Computed values

A neutral vacant Sc site (site 1 of 3) in S7Sc5 (C2/m) (scandium-rich, 36 atoms/cell) was studied in LDA (remark: doubtful: it includes the strain energy of another functional's geometry), where its formation enthalpy equals 4.7 eV. Neutral interstitial N in Cu8Pt (I4/mmm) (relative to the pure elements, supercell of 27 atoms) was studied in MACE-MPA-0 (machine-learned potential), where its formation enthalpy equals 2.0 eV. Within r2SCAN, neutral interstitial Li in SiSn (Fmmm) (silicon-rich, 48 atoms/cell) is found to have a formation enthalpy of -0.3 eV. Within HSE06, a neutral As antisite on the P site (site 3 of 5) in AsNb7P7Ta (P2) (relative to the pure elements, supercell of 32 atoms) (remark: doubtful: it includes the strain energy of another functional's geometry) is found to have a formation enthalpy of 0.7 eV. A neutral vacant Te site in InNi2Te (Pbcm) (relative to the pure elements, supercell of 32 atoms) was studied in r2SCAN+rVV10 (remark: doubtful: it includes the strain energy of another functional's geometry), where its formation enthalpy equals 2.7 eV. A neutral P antisite on the In site (next to 1 P and 4 Sb) in In2PSb (P-1) (relative to the pure elements, supercell of 36 atoms) was studied in r2SCAN, where its formation enthalpy equals 0.6 eV. Within PBEsol, a neutral vacant Co site in Co3Si (Pm-3m) (cobalt-rich, 32 atoms/cell) is found to have a formation enthalpy of 1.7 eV. A neutral Al antisite on the Nb site (site 1 of 2) in Al4C6Nb3 (R-3m) (relative to the pure elements, supercell of 52 atoms) was studied in LDA (remark: doubtful: it includes the strain energy of another functional's geometry), where its formation enthalpy equals 2.4 eV.